DFT results

Compound & Symmetry & System & Theory & Result \\
\hline
Zr₃CBi & Cmcm & - & DFT-PBEsol & mass density 8.66 g/cm3; energy above the lowest-energy combination of other phases -51 meV atom⁻¹; total density of states (TDOS) at EF 0.46 per eV per atom \\
TlBiTe₂ & R3̄m & - & DFT-r2SCAN & formation enthalpy -0.36 eV atom⁻¹ \\
Hf₆RuSb₂ & P6̄2m & - & r2SCAN, with independent particles & 248 nm k value of the film 2.45; thin-film refractive index (n) at λ = 248 nm 2.28 \\
CsPd₂Sb & Pmmn & - & the Boltzmann equation for a metal (r2SCAN, scaled by Ziman's formula, with PBEsol's spin-orbit correction) & Ziman resistivity ρe-ph at T = 77 K (r²SCAN plus SOC correction, if any) 4.86 μΩ·cm \\
Bi₃GaS₆ & Cmc2₁ & temperature: 300 & DFT-PBEsol & phonon thermal conductivity κph in the best heat-conducting direction at 300 K (Boltzmann transport, PBEsol functional) 1.04 W/m·K; directionally averaged isotopically pure lattice thermal conductivity κ_lat at 300 K from the Boltzmann transport equation with the PBEsol functional 0.86 W/m·K; PBEsol-BTE ratio of four-phonon to total scattering for heat-transporting modes at T = 300 K 14.2 %; Λ50 (PBEsol phonon BTE, 300 K) 24.3 nm; PBEsol lattice thermal conductivity κa at T = 300 K from the Peierls–Boltzmann equation 0.88 W/m·K; lattice thermal conductivity along the b axis at 300 K from the Boltzmann transport equation with PBEsol 0.67 W/m·K \\
BaAg & Pnma & - & r2SCAN+rVV10 & modulus of elasticity in shear 12 GPa; elastic modulus 32 GPa \\
HP-Bi2O3 & P31c & (10-10) surface & DFT-r2SCAN & surface energy per unit area 0.40 J m-2 \\
Th₂Cu₂Sn & P4/mbm & (110) surface & DFT-r2SCAN & surface energy per unit area 1.27 J m-2 \\
ScPt₂In₂ & P3̄m1 & - & r2SCAN+rVV10 & bulk modulus B0 132 GPa \\
Er₂Ir₃Sn₅ & Cmc2₁ & (041) surface & DFT-r2SCAN & surface energy per unit area 1.17 J m-2 \\
Sr₂CuO₃Cl & P4/nmm & - & r2SCAN+U+rVV10 & average volume per atom 15.2 A^3/atom \\
Cd₄BeTe₅ & I4̄ & temperature: 300 & DFT-HSE06 & κL,c (300 K, BTE, HSE06) 3.95 W/m·K \\
Ba₂LaBiO₆ & C2/m & - & DFT-HSE06 & formation enthalpy -2.40 eV atom⁻¹ \\
Ti₃Ni₂Zn₃ & R3̄m & spin-orbit: if heavy & isotropic Eliashberg theory in r2SCAN & superconducting Tc within the isotropic approximation to Eliashberg theory 0.0 K \\
LuMoO₄ & C2/c & (010) surface & DFT-r2SCAN & VBM depth below vacuum 4.68 eV \\
PaZrTc₂ & P2₁/m & - & DFT-r2SCAN & intermediate-to-maximum principal plasma frequency ratio 0.89; solar absorptance of a flat surface 37 %; daylight transmittance at a film thickness of 200 nm 0.00 %; −ε′/ε″ (555 nm) 0.00; 555 nm reflectivity 62 %; 555 nm reflectivity contrast between light polarizations 6 points \\